Calculated properties

r2SCAN with semicore states predicts that a Zn atom (bonded to 4 O at 1.92 to 1.99 Å) in amorphous indium gallium zinc oxide with an atomic ratio of In:Ga:Zn = 1:2:1 (defect-free, quenched sample 5) (remark: such values missed their lab check; a learned potential made the glass) has a quadrupole coupling C_Q of ⁶⁷Zn of 18.2 MHz. PBEsol (partly with r2SCAN force constants) + T-matrix and Boltzmann transport gives Mn on Zn's site in ZnInGaO4 in R3m (ordered model, charge +1, 4 unpaired electrons, no free-carrier scattering, 1e20 defects/cm³, averaged over directions) (remark: the same calculation in r2SCAN missed its lab check on dopants that give free carriers; the defect's scattering is probably a little low; leaves out scattering by the defect's spin or reorientation; the real, disordered material conducts heat much less well) a lattice thermal conductivity at 300 K (free paths limited by boundaries to 20 nm) of 4.96 W/(m K), a lattice thermal conductivity at 300 K (free paths limited by boundaries to 100 nm) of 8.56 W/(m K) and a lattice thermal conductivity at 300 K (free paths limited by boundaries to 1000 nm) of 14.4 W/(m K). PW6B95-D3(BJ)//ωB97X-D3(BJ) gives the gas-phase ligand exchange WH(CH3)5 + SiH4 → WH2(CH3)4 + SiH3CH3 (remark: not checked against measurements) a reaction enthalpy at 298 K of -47.4 kJ/mol. r2SCAN gives an Os-on-Cd substitution in sphalerite-type CdTe (net spin 1 μB at charge +1 and 2 μB at charge 0) (remark: the spin is unsure; such barriers missed their lab check, and real ones can be far lower) a Marcus capture barrier (electron capture at charge +1) of 0.05 eV and a Marcus capture barrier (hole capture at charge 0) of 0.34 eV. r2SCAN+rVV10 predicts that the reaction Si-CH3 + CH3OH → Si-OCH3 + CH4 of one molecule with one Si-CH3 bond in porous low-k organosilicate glass (SiCOH) with two methyl groups per three Si atoms (simulated as Si27C18O45H54) (at one 1.85 Å bond picked for a low product, with the attacked Si bonded to 3 O and 1 C, and the leaving C to 3 H and 1 Si at angles of 111°, 111° and 112° to the bond, at the transition state) (remark: the glass is a bond-switching model) has an imaginary wavenumber with the rest of the glass held still of 960 cm-1, a distance from the attacked Si to the leaving C of 2.19 Å, a distance from the attacked Si to the molecule's O of 1.89 Å, a distance from the molecule's O to the transferred H of 1.29 Å and a distance from the leaving C to the transferred H of 1.30 Å. HSE06 gives substitutional nitrogen (N_O) near the interface in an amorphous Al2O3-on-In3GaZn2O8 stack, both layers amorphous (6.9 Å into the amorphous In3GaZn2O8 from interface 1, at a site bonded to 1 Ga + 1 In + 2 Zn) (remark: one site in one model; its depth differs with its charge) a net spin moment (charge state +4) of 1 μB, a length of the N atom's shortest bond, to O (charge state +4) of 1.316 Å, an intrinsic atomic orbital (IAO) charge of the N atom (charge state +4) of 0.03 e and a largest Hirshfeld spin of one atom, on N (charge state +4) of 0.57 μB. r2SCAN ΔSCF on r2SCAN+rVV10 geometries gives an O atom (bonded to C; one of 2 alike) of intact adsorbed CoCp(CO)2 on pristine GaAs (110) facet (coverage 0.74 per nm²) (remark: not checked against measurements; less sure, as electrons probably drifted into a level that the hole pulls down) a core-level O 1s binding-energy shift (relative to O bonded to C in gaseous CoCp(CO)2) of -0.35 eV and a final-state (screening) part of the O 1s shift (relative to O bonded to C in gaseous CoCp(CO)2) of -1.72 eV. LAK with a full core hole on r2SCAN geometries predicts that an O atom (of a hydroxyl; neighbours Zn at 1.96 Å (which has 5 O), Zn at 2.02 Å (4 O), Zn at 2.03 Å (4 O); H at 0.968 Å; 0.97 Å from the defect) at interstitial H (charge +1; as a hydroxyl; nearest metals Zn at 2.5 Å, Zn at 2.6 Å, Zn at 2.6 Å, Zn at 2.7 Å and Zn at 2.9 Å) in amorphous In-Zn mixed oxide with a molar In-to-Zn ratio of 1:2 (1 eV broadening, energy scale calibrated to ZnO's measured peak) (remark: not checked against measurements; a learned potential made the glass) has a peak cross-section of the O K-edge absorption (1st of 4 peaks) of 1.07 Mb, a peak cross-section of the O K-edge absorption (2nd of 4 peaks) of 1.09 Mb, a peak cross-section of the O K-edge absorption (3rd of 4 peaks) of 0.59 Mb and a peak cross-section of the O K-edge absorption (4th of 4 peaks) of 0.52 Mb.